Hf2Mn2Al in P4/mbm; r2SCAN meta-GGA; site moments (Hf): -0.26 μB; site moments (Mn): 3.08 μB
monoclinic MnGa2F6 in C2/c; r2SCAN+U; magnetic moment: 0.00 μB per atom